First-principles data

fluorite-type PtSn2 (space group Fm-3m), +4.5% shear strain between [110] and [001] | hybrid DFT (HSE06) | calculated band gap 0.0 eV